Simulation summary

HSE06 on r2SCAN+rVV10 geometries predicts that planar-constrained hexagonal h-ZnO with 8.33% of the cations replaced by Cd (in-plane cell vectors of the wurtzite phase's (0001) plane scaled by +1% biaxial strain, one special quasi-random Zn44Cd4O48 cell) (remark: not checked against measurements) has a valence band offset (this phase's VBM minus the wurtzite film's, aligned on the anions) of 0.16 eV and a ΔEc (conduction-band edge minus that of the wurtzite film, anion-referenced) of 0.41 eV.